DFT results

According to PBEsol, Au3LaPt (#44) (remark: doubtful: the cell and its end members may not have kept one structure) has an energy of mixing from LaAu4 and LaPt4 in the I4/mmm structure of -3.176 meV/atom.